r2SCAN run on Ba2SrAg3 (P4/mmm) finished: heat of formation = -0.2 eV per atom
r2SCAN run on Sr2ZrIrO6 (I4/m) finished: spectral width of the hyperbolic regime = 0.00 eV, avg. Im ε_inter for λ from 800 to 2500 nm = 0.19
r2SCAN+U+rVV10 run on RbScTiBr6 (C2/c) finished: heat of formation = -1.8 eV per atom
r2SCAN shifted to the HSE06 gap run on SrRuF6 (P-1) finished: theoretical blueshift of the absorption onset from the bandgap = 0.05 eV, direct absorption onset at α = 10 μm⁻¹ = 5.93 eV, direct optical absorption coefficient α at λ = 589 nm = 0.00 per μm, ideal PCE at 0.5 μm absorber thickness (direct transitions only) = 3.4 %